Task: estimate the DFT (PBEsol) result for CsKMg2BiSb (Aem2).
Answer: reciprocal of the direction-averaged inverse hole effective mass 0.424 m₀

Q: What does DFT (r2SCAN) give for NiPt3Te4 (Fmmm)?
A: The a-axis lattice constant is 7.755 Å, the b lattice parameter is 7.909 Å, the c is 13.44 Å, the ρ is 9.302 g/cm³, the average distance from each atom to its closest neighbor is 2.544 Å and the shortest bond length from Ni to its first coordination sphere is 2.507 Å.

Q: What does hybrid DFT (HSE06) give for CuZnHgBSe₄ (I4̄, tetragonal) (uniaxially strained by +1% along [100], zero transverse strain)?
A: The electron effective mass is 0.12 m₀.

Task: estimate the hybrid DFT (HSE06) result for Ba5Sb2OS (P4/mmm).
Answer: E_f -1.76 eV/atom

Q: What does DFT (PBEsol) give for EuPtAl₂ (R3m, rhombohedral)?
A: The net magnetic moment μ is 1.76 Bohr magnetons per atom.

Task: estimate the WC result for Mn₂FePtPd₂ (P4mm, tetragonal) (remark: not the ground state).
Answer: net magnetic moment μ 1.95 Bohr magnetons per atom

Task: estimate the DFT (r2SCAN) result for Bi2Si2O7 (C2/m) (-0.5% biaxial strain in the (001) plane).
Answer: computed energy band gap 2.79 eV

Q: What does TM give for Ta2NbWSe8 (Pmm2) (remark: doubtful: it includes the strain energy of another functional's geometry)?
A: The E_f is -0.80 eV/atom.